Calculated properties

crystal & space group & functional & result \\
\hline
intermetallic Zr$_{2}$MnFe$_{3}$ & P6$_{3}$/mmc, hexagonal & r2SCAN meta-GGA & magnetisation 0.93 T; spin polarisation at Fermi level 3 % \\
intermetallic Mg$_{6}$RuGa$_{2}$ & P-62m, hexagonal & r2SCAN meta-GGA & magnetisation 0.062 T; spin polarisation at Fermi level 2 % \\
In$_{2}$NpBr$_{6}$ (indium neptunium bromide) & P2$_{1}$/c, monoclinic & r2SCAN+U & magnetisation 0.11 T \\
Ba3YFe2O9 & P3m1 & r2SCAN+U & magnetisation 0.22 T \\
ClF$_{4}$LiNp & C2/m, monoclinic & r2SCAN+U & magnetisation 0.29 T \\
NaRuMo$_{2}$O$_{8}$ (sodium ruthenium molybdenum oxide) & C2/m, monoclinic & r2SCAN+U & magnetisation 0.067 T \\
AcInPuO6 & P-31c & r2SCAN meta-GGA & magnetisation 0.16 T \\
Rb$_{2}$NbCl$_{6}$ (rubidium niobium chloride) & Fm-3m, cubic & r2SCAN+rVV10 & magnetisation 0.047 T \\